Computed values

PaPuGa6 [P-6m2] by r2SCAN → ratio of absorption cross-section to particle volume for a small sphere suspended in water at wavelengths of 400 to 700 nm 12 μm²/μm³, ratio of absorption cross-section to particle volume for a small sphere suspended in water at wavelengths of 700 to 1350 nm 3.7 μm²/μm³
Ag1 In5 Sc2 [No. 55] by r2SCAN → ratio of absorption cross-section to particle volume for a small sphere suspended in water at wavelengths of 400 to 700 nm 15 μm²/μm³, ratio of absorption cross-section to particle volume for a small sphere suspended in water at wavelengths of 700 to 1350 nm 3.4 μm²/μm³